DFT results

At the r2SCAN level, B<sub>8</sub>O (C2/m) shows an average B Bader charge of 0.21 e and an average O Bader charge of -1.67 e. At the r2SCAN level, V2CoNiIr2Al2 (P-4m2) shows a L* (CIELAB colour) of 75, a CIELAB red-green coordinate a* of 1, a yellowness (b*) of -7 and a chroma C* of 7. At the r2SCAN level, K<sub>3</sub>ScTa<sub>2</sub>O<sub>8</sub> (P-3m1) shows an electron density-of-states effective mass of 2.1 m_e, an effective density of states in the conduction band at 300 K of 7.7e+19 cm^-3, a ΔE to next CB of 0.00 eV, an effective hole mass of 3.3 m_e, a valence band DOS mass of 7.8 m_e and an effective valence band density of states (300 K) of 5.4e+20 cm^-3. At the r2SCAN+rVV10 level, Na2PaI8 (C2/m) shows a V/N of 44.4 Å³ per atom. According to r2SCAN, NaCl-type HoAs has an average atomic basin volume of holmium from Bader analysis of 16.3 Å³ and an average atomic basin volume of arsenic from Bader analysis of 31.8 Å³. At the r2SCAN+rVV10 level, Ca(SeH)I (P6<sub>3</sub>mc) shows an E<sub>hull</sub> of 40 meV/atom, a cohesive energy E<sub>c</sub> of 3.42 eV atom⁻¹, a density ρ of 3.53 g/cm³ and a heat of formation with spin-orbit effects included of -1.234 eV atom⁻¹. According to r2SCAN+rVV10, K2PbNp3S8 (R3m) has a nearest-neighbour bond length d(Np–S) of 2.63 angstrom, a nearest-neighbour bond length d(Pb–S) of 2.72 angstrom and a nearest-neighbour bond length d(K–S) of 3.01 angstrom. According to r2SCAN+rVV10, AgNb2Te4 (Pm) has an absorption cross section per particle volume (C<sub>abs</sub>/V) for a small sphere immersed in water, 400 to 700 nm of 10 μm²/μm³ and an absorption cross section per particle volume (C<sub>abs</sub>/V) for a small sphere immersed in water, 700 to 1350 nm of 5.1 μm²/μm³.